Simulation summary

With r²SCAN+SOC, we obtain for a neutral vacancy on the Pd sublattice (V_{Pd}) (8-fold site) in Sr₂Pd₃InSn₄ in P4̄m2, tetragonal (30-site supercell) a density of states within about 0.4 eV of the Fermi level of 0.415 states/eV per atom.

With r2SCAN, we obtain for Cu2MoO5 in C2/m (remark: doubtful) a density of states within about 0.4 eV of the Fermi level of 0.286 states/eV per atom and a spin polarisation near the Fermi level of 3.96 %.